| Formula | Symmetry | System | Theory | Ionization energy [eV] |
|---|---|---|---|---|
| Sr2MnO3Cl | P4/nmm | (100) surface, 3.9 Å film | r²SCAN+rVV10 | 4.18 |